wurtzite GaN in P63mc, Os on Ga's site, charge 0, spin 1/2, about Cs symmetry, nucleus: Ga with 4 N at 1.92 to 1.95 Å, 3.36 Å from the atom with the most spin, mean of 2 alike
functional: r2SCAN on HSE06 geometries
remark: the isotropic part lacks core polarization; in a test radical the isotropic part was over 25% off the all-electron value
isotropic hyperfine parameter a(⁶⁹Ga): 141 MHz
⁶⁹Ga anisotropic hyperfine parameter b (A∥ = a + 2b): 5.34 MHz